At the r2SCAN level, rock-salt SrS (110) [Fm-3m, #225] (10.6 Å thick layer) shows a surface energy of 0.94 J/m2.
At the EAM (force field) level, Cu3Ag2Co (10-10) [P-3m1, #164] (9.2 Å thick layer) shows a surface energy of 1.27 J/m2.
At the r²SCAN+rVV10 level, a substitutional Ni impurity at the vanadium site (site 1 of 2) in GaCrV2O6 [R3, #146] (substitution level 1/8) shows a substitution energy of 2.95 eV.
At the r2SCAN level, Al4Au4Ba3 [I-42m, #121] shows a density of states within about 0.4 eV of the Fermi level of 0.629 states/eV per atom.
At the PBEsol level, Ir substituting for Mg in Mg2VO4 [Fd-3m] (1 in 8) shows a density of states within about 0.4 eV of the Fermi level of 0.331 states/eV per atom, a spin polarisation near the Fermi level of 95.89 %, a net spin moment of the cell of 5 μB and a largest spin moment on one atom of 0.974 μB.
At the r2SCAN level, CsYMnBr6 [P312] shows a volume of 39.9 Å³/atom.
At the PBEsol level, KRb4F5 (100) [I4/mmm, #139] (3.9 Å thick layer) shows an electron affinity of 0.89 eV.
According to PBEsol+DMFT, a neutral In-on-Hf antisite in HfMn4In [F-43m] (24-atom cell) has a largest lasting moment of a d shell in the paramagnet of 1.186 μB and a largest instantaneous moment of a d shell of 2.313 μB.
At the PBEsol level, InBiS3 (001) [Pnma, #62] (19.5 Å thick layer) shows a surface energy of 0.15 J/m2.
At the r²SCAN+SOC level, Zn3AuAgRh [I4/mmm, #139] shows a volume of 14.7 Å³/atom.
According to r²SCAN+rVV10, a neutral missing Ir atom in Ni5Ir [Amm2, #38] (36-atom host supercell, Ni-rich regime) has a defect formation energy of 1.67 eV.
According to r²SCAN+D3(BJ)-ATM, a 2D sheet of Mo2NbSe6 [Cm, #8] (1L nanosheet) has a work function of 5.54 eV.
At the r2SCAN level, a neutral Fe vacancy (next to 4 Fe and 4 Mn) in MnFe2Al [F-43m] (32-atom cell, from the pure elements) (remark: doubtful: the cell may not be fully relaxed) shows a defect formation energy of 0.35 eV.
According to HSE06, a neutral Li interstitial in CaCoTeO6 [P312] (27-atom cell) has a density of states within about 0.4 eV of the Fermi level of 0.136 states/eV per atom, a spin polarisation near the Fermi level of -25.86 %, a net spin moment of the cell of 2 μB and a largest spin moment on one atom of 1.855 μB.
According to r²SCAN+SOC, ZrHf2C3 [I4/mmm, #139] has a density of states within about 0.2 eV of the Fermi level of 0.120 states/eV per atom.
At the HSE06 level, a neutral Rh vacancy in NbRuRhPt [Pmmm] (32-atom cell) shows a density of states within about 0.4 eV of the Fermi level of 0.415 states/eV per atom.